Computed values

Crystal	Space group	Functional	Static εr	observed
Li7TaO6	R3	hybrid DFT (HSE06)	13	-
Ba2HfO4	I4/mmm	DFT (r2SCAN)	29	-
geikielite (MgTiO3)	R-3	r2SCANh	18	static permittivity = 17 (ceramic, at 1 MHz)
GaAl3O6	P-1	hybrid DFT (HSE06)	9	-
CrTi2O5	P-1	r2SCAN+U, with HSE06's ε∞	17	-
NdAgTe2	P-421m	r2SCANh	18	-
Mn2InMo3Se8	R-3m	r2SCAN, with HSE06's ε∞	12	-
lithium nickel silicate	Pmn21	r2SCAN+U, with HSE06's ε∞	6	-
defect chalcopyrite zinc gallium telluride	-	r2SCANh	11	-
AgAl3As2Te2	P-4m2	HSEsol	10	-
Bi3SbTe6	R3m	r2SCAN+rVV10	93	-
alpha-bismuth triborate	-	DFT (r2SCAN)	9	static permittivity = 13.8 (α, single crystal, 298 K, eps33 component, constant stress, impedance method)